Calculated properties

LDA predicts that trigonal WSeTe (space group P3m1) has a calculated widest gap near the Fermi level of 0.352 eV and a calculated gap between filled and empty levels of 0.352 eV.
PBEsol predicts that the monoclinic NiPtGeSi(010) surface (space group P21/m) (5.4 Å slab) (remark: doubtful: it includes the strain energy of another functional's geometry) has a surface energy of 1.68 J/m².
PBE gives cubic In4P3N (space group P-43m) a volume of 23.5 Å³ per atom.
PBE gives the (100) surface of LaAlO3 (space group I4/mcm) (8.1 Å film) a surface energy of 1.16 J/m².
r2SCAN predicts that the monoclinic ordered Ga1.5Al0.5NP(010) surface (space group Cm) (8.8 Å slab) has an electron affinity of 3.83 eV.
PBE gives Sn4S3O5 (space group P1) a density of 5.475 g/cm³, a mean distance to the nearest neighbour of 2.169 Å, a lattice constant a of 5.261 Å, a lattice constant b of 5.724 Å, a lattice constant c of 6.609 Å and a mean distance from O to its 3 nearest neighbours of 2.202 Å.
r2SCAN gives the trigonal Zn2MgCd3O6(10-10) surface (space group P31m) (5.1 Å slab) an electron affinity of 4.27 eV.
PBEsol gives Heusler Rh2MnGe (space group Fm-3m) a density of states within about 0.2 eV of the Fermi level of 0.516 states/eV per atom, a mean Fermi velocity of 3.825 10⁵ m/s, a spin polarisation near the Fermi level of 6.10 % and a largest spin moment on one atom of 3.632 μB.
PBEsol+D3(BJ) gives the monoclinic Al3GaIn2P3As3(010) surface (space group Cm) (6.1 Å slab) an electron affinity of 4.75 eV.
LDA gives rhombohedral ZrSiC2 (space group R3m) (remark: doubtful: it includes the strain energy of another functional's geometry) a formation energy of 0.06 eV per atom.
MACE-MPA-0 (machine-learned potential) gives monoclinic Li12Cl9IBr2 (space group C2/m) a formation energy of -1.80 eV per atom.
MS2 gives a Se-on-P substitution (Se_P) (next to 3 Ta and 3 W) in trigonal VWTa2P4 (space group P3m1) (with 25% selenium) a density of states within about 0.4 eV of the Fermi level of 0.456 states/eV per atom.
PBEsol predicts that Hg substituting for Al (site 1 of 2) in InGaAlP3 (space group P3m1) (1 in 6) has a substitution energy of 2.02 eV.
PBE gives a neutral Ru-on-Sb antisite in Ru3Sb (space group Pm-3m) (32-atom cell) a density of states within about 0.4 eV of the Fermi level of 1.373 states/eV per atom.
PBEsol predicts that a neutral Co-on-Ni antisite defect (CoNi) (site 1 of 2) in orthorhombic Ni3CoSi8 (space group Pmmm) (periodic cell with 24 atoms) has a density of states within about 0.4 eV of the Fermi level of 0.171 states/eV per atom.
PBEsol gives CoCu3 (space group Pm-3m) a largest spin moment on one atom of 1.480 μB.